Simulation summary

beta-BaHf(PO$_{4}$)$_{2}$
functional: r2SCAN
average Bader volume per Ba atom: 24.9 Å³
average Bader volume per Hf atom: 9.8 Å³
average Bader volume per P atom: 2.8 Å³
average Bader volume per O atom: 16.8 Å³

C7H8N2S (space group P21/c)
functional: r2SCAN+rVV10
average Bader volume per C atom: 10.3 Å³
average Bader volume per H atom: 5.3 Å³
average Bader volume per N atom: 14.9 Å³
average Bader volume per S atom: 32.1 Å³

FrCeZnSe$_{3}$ (space group No. 63)
functional: r2SCAN+rVV10
average Bader volume per Fr atom: 43.0 Å³
average Bader volume per Ce atom: 20.9 Å³
average Bader volume per Zn atom: 14.9 Å³
average Bader volume per Se atom: 38.4 Å³

LaMnC$_{2}$ (space group No. 38)
functional: r2SCAN
average Bader volume per La atom: 20.4 Å³
average Bader volume per Mn atom: 13.5 Å³
average Bader volume per C atom: 12.3 Å³

AgIrO$_{3}$ (space group No. 2)
functional: r2SCAN
average Bader volume per Ag atom: 18.4 Å³
average Bader volume per Ir atom: 11.8 Å³
average Bader volume per O atom: 11.9 Å³

Na$_{3}$Mn$_{2}$PaTe$_{6}$ (space group No. 12)
functional: r2SCAN+rVV10
average Bader volume per Na atom: 10.0 Å³
average Bader volume per Mn atom: 14.3 Å³
average Bader volume per Pa atom: 21.9 Å³
average Bader volume per Te atom: 44.3 Å³

Ca$_{5}$Mg$_{2}$Ni$_{2}$ (space group No. 64)
functional: r2SCAN
average Bader volume per Ca atom: 17.6 Å³
average Bader volume per Mg atom: 49.4 Å³
average Bader volume per Ni atom: 33.6 Å³

Li$_{4}$Ca(BO$_{3}$)$_{2}$ (space group No. 58)
functional: r2SCAN
average Bader volume per Li atom: 3.0 Å³
average Bader volume per Ca atom: 11.6 Å³
average Bader volume per B atom: 1.7 Å³
average Bader volume per O atom: 16.9 Å³

Rb2Ga2P2S9 (space group Pmn21)
functional: r2SCAN+rVV10
average Bader volume per Rb atom: 28.8 Å³
average Bader volume per Ga atom: 12.4 Å³
average Bader volume per P atom: 10.2 Å³
average Bader volume per S atom: 32.0 Å³

FrCuPaSe$_{3}$ (space group No. 63)
functional: r2SCAN+rVV10
average Bader volume per Fr atom: 41.3 Å³
average Bader volume per Cu atom: 14.9 Å³
average Bader volume per Pa atom: 21.0 Å³
average Bader volume per Se atom: 34.5 Å³

NaCd$_{6}$F$_{12}$ (space group No. 148)
functional: r2SCAN
average Bader volume per Na atom: 8.1 Å³
average Bader volume per Cd atom: 15.4 Å³
average Bader volume per F atom: 14.4 Å³

CrPSe3 (space group P-1)
functional: r2SCAN+rVV10
average Bader volume per Cr atom: 10.8 Å³
average Bader volume per P atom: 16.3 Å³
average Bader volume per Se atom: 27.9 Å³

Mn$_{2}$Co$_{4}$Sn$_{2}$C (space group No. 139)
functional: r2SCAN
average Bader volume per Mn atom: 10.9 Å³
average Bader volume per Co atom: 12.0 Å³
average Bader volume per Sn atom: 17.1 Å³
average Bader volume per C atom: 8.9 Å³

NbMo3Mn8 (space group P3m1)
functional: r2SCAN
average Bader volume per Nb atom: 15.1 Å³
average Bader volume per Mo atom: 17.1 Å³
average Bader volume per Mn atom: 12.6 Å³

Er$_{2}$B$_{2}$O$_{5}$Cl$_{2}$ (space group No. 55)
functional: r2SCAN
average Bader volume per Er atom: 13.2 Å³
average Bader volume per B atom: 1.7 Å³
average Bader volume per O atom: 16.7 Å³
average Bader volume per Cl atom: 34.2 Å³

Li$_{4}$RhH$_{5}$ (space group No. 139)
functional: r2SCAN
average Bader volume per Li atom: 3.4 Å³
average Bader volume per Rh atom: 21.5 Å³
average Bader volume per H atom: 9.5 Å³

Sr$_{3}$In$_{9}$Al$_{2}$ (space group No. 71)
functional: r2SCAN
average Bader volume per Sr atom: 21.0 Å³
average Bader volume per In atom: 30.1 Å³
average Bader volume per Al atom: 22.5 Å³

C$_{2}$H$_{2}$N$_{4}$O$_{2}$ (space group No. 14)
functional: r2SCAN+rVV10
average Bader volume per C atom: 6.8 Å³
average Bader volume per H atom: 3.5 Å³
average Bader volume per O atom: 15.8 Å³
average Bader volume per N atom: 11.9 Å³

Cu$_{4}$ZnFeGe$_{2}$S$_{8}$ (space group No. 38)
functional: r2SCAN
average Bader volume per Cu atom: 13.5 Å³
average Bader volume per Zn atom: 13.1 Å³
average Bader volume per Fe atom: 13.1 Å³
average Bader volume per Ge atom: 13.5 Å³
average Bader volume per S atom: 23.5 Å³

CsAgBaBr$_{4}$ (space group No. 11)
functional: r2SCAN+rVV10
average Bader volume per Cs atom: 39.5 Å³
average Bader volume per Ag atom: 22.7 Å³
average Bader volume per Ba atom: 27.8 Å³
average Bader volume per Br atom: 39.7 Å³

ordered LiZrPtGa$_{0.5}$Al$_{0.5}$ (space group No. 115)
functional: r2SCAN
average Bader volume per Li atom: 3.2 Å³
average Bader volume per Zr atom: 14.6 Å³
average Bader volume per Pt atom: 31.0 Å³
average Bader volume per Ga atom: 18.1 Å³
average Bader volume per Al atom: 10.6 Å³

W$_{4}$Mo$_{3}$ (space group No. 12)
functional: r2SCAN
average Bader volume per W atom: 16.4 Å³
average Bader volume per Mo atom: 15.0 Å³

CuAg$_{2}$ (space group No. 139)
functional: r2SCAN
average Bader volume per Cu atom: 12.3 Å³
average Bader volume per Ag atom: 16.9 Å³

stannite Cu$_{2}$CdSnS$_{4}$
functional: r2SCAN
average Bader volume per Cu atom: 14.2 Å³
average Bader volume per Cd atom: 19.8 Å³
average Bader volume per Sn atom: 19.0 Å³
average Bader volume per S atom: 25.6 Å³